First-principles data

As2GaIn in P3m1, #156 (SL with (m, n) = (2, 2)) was studied in DFT (r2SCAN), where its density equals 5.420 g/cm³, its mean distance to the nearest neighbour equals 2.519 Å, its lattice constant a equals 4.151 Å, its lattice constant c equals 13.73 Å, its mean distance from In to its 4 nearest neighbours equals 2.603 Å and its mean distance from Ga to its 4 nearest neighbours equals 2.506 Å. Within DFT (r2SCAN), AlGaIn2Ta2Zr2 in P4mm, #99 (SL with (m, n) = (3, 3)) is found to have a density of 9.519 g/cm³, a mean distance to the nearest neighbour of 2.891 Å, a lattice constant a of 2.991 Å, a lattice constant c of 50.92 Å, a mean distance from Al to its 12 nearest neighbours of 2.926 Å and a mean distance from Ga to its 12 nearest neighbours of 2.898 Å. Co2CuGa2Ti in Amm2, #38 was studied in DFT (r2SCAN), where its density equals 8.209 g/cm³, its mean distance to the nearest neighbour equals 2.474 Å, its lattice constant a equals 2.989 Å, its lattice constant b equals 4.058 Å, its lattice constant c equals 12.30 Å and its mean distance from Ga to its 14 nearest neighbours equals 2.701 Å. Co2La2NiPt in Pmna, #53 (SL with (m, n) = (2, 2)) was studied in DFT-PBEsol, where its density equals 9.311 g/cm³, its mean distance to the nearest neighbour equals 2.539 Å, its lattice constant a equals 4.028 Å, its lattice constant b equals 16.17 Å, its lattice constant c equals 7.110 Å and its mean distance from Ni to its 3 nearest neighbours equals 2.393 Å. Al3Cu4Ga3Sc2 in P6/mmm, #191 (SL with (m, n) = (1, 1)) was studied in DFT (r2SCAN), where its density equals 5.681 g/cm³, its mean distance to the nearest neighbour equals 2.576 Å, its lattice constant a equals 5.176 Å, its lattice constant c equals 7.989 Å, its mean distance from Al to its 8 nearest neighbours equals 2.540 Å and its mean distance from Ga to its 8 nearest neighbours equals 2.542 Å. Cu3MoNi3Ta in P-6m2, #187 (SL with (m, n) = (1, 1)) was studied in DFT (r2SCAN), where its density equals 10.80 g/cm³, its mean distance to the nearest neighbour equals 2.541 Å, its lattice constant a equals 5.250 Å, its lattice constant c equals 4.147 Å, its mean distance from Mo to its 12 nearest neighbours equals 2.610 Å and its mean distance from Ta to its 12 nearest neighbours equals 2.617 Å. Within DFT (r2SCAN), CNbTi in P3m1, #156 (SL with (m, n) = (3, 3)) is found to have a density of 6.184 g/cm³, a mean distance to the nearest neighbour of 2.155 Å, a lattice constant a of 3.097 Å, a lattice constant c of 14.82 Å, a mean distance from Ti to its 3 nearest neighbours of 2.134 Å and a mean distance from Nb to its 3 nearest neighbours of 2.186 Å. Within hybrid DFT (HSE06), Br3I3Rb2Zr in R-3m, #166 (SL with (m, n) = (2, 2)) is found to have a density of 3.916 g/cm³, a mean distance to the nearest neighbour of 2.991 Å, a lattice constant a of 8.141 Å, a lattice constant c of 39.12 Å, a mean distance from I to its nearest neighbour of 2.875 Å and a mean distance from Br to its nearest neighbour of 2.609 Å.